{"formula": "CH₃CH₂OH* dissociation to CH₃CH₂O* and H* on the Ir(111) surface with 1.9 preadsorbed EtCp ligands per nm²", "case": "1.61 nm² cell", "xc": "rev-vdW-DF2", "remark": "this method missed its lab check on clean surfaces' barriers; it binds differently on the clean surface; the clean surface's cell may differ in width", "ΔΔE_TS (covered − clean, each vs. gas phase) [eV]": 0.10}
{"formula": "reaction Rh(C2H4)2(acac)* → Rh(C2H4)2* + acac* on Rh(211) precovered with 7.9 NH per nm²", "case": "1.78 nm² cell, acac: acetylacetonate", "xc": "rev-vdW-DF2", "remark": "this method missed its lab check on clean surfaces' barriers; it binds differently on the clean surface", "ΔΔE_TS (covered − clean, each vs. gas phase) [eV]": 2.95}
{"formula": "dissociation of adsorbed CH₃CH₂OH into adsorbed CH₃CHOH and H on CO-precovered Ru(0001) (9.8 CO per nm²)", "case": "1.02 nm² cell", "xc": "r²SCAN+rVV10//rev-vdW-DF2", "remark": "the same calculation in rev-vdW-DF2 missed its lab check on clean surfaces' barriers; the barrier may be too high, as the path starts above the reactants' lowest state; it binds differently on the clean surface", "ΔΔE_TS (covered − clean, each vs. gas phase) [eV]": 0.45}